Simulation summary

Crystal  Symmetry  Method  Enthalpy of formation [eV per atom]
cubic GdAg3B  Pm-3m  MACE-MPA-0 (machine-learned potential)  0.13
rhombohedral In2Ga2AlP5  R3m  MACE-MPA-0 (machine-learned potential)  -0.36
trigonal Ga2AlN3  P3m1  PET-MAD-S 1.6 (machine-learned potential)  -0.99
tetragonal Ba2HfNbO6  P4/mmm  r2SCAN  -3.36
trigonal MgZn2S2Se  P3m1  PBEsol  -0.99
orthorhombic Cr3BSb  Cmcm  PBE  0.15
orthorhombic Mn2Ir2SnSi  Pmn2_1  PBE  -0.23
hexagonal TaMoN2Cl2  P-6m2  PBE+D3(BJ)  -0.20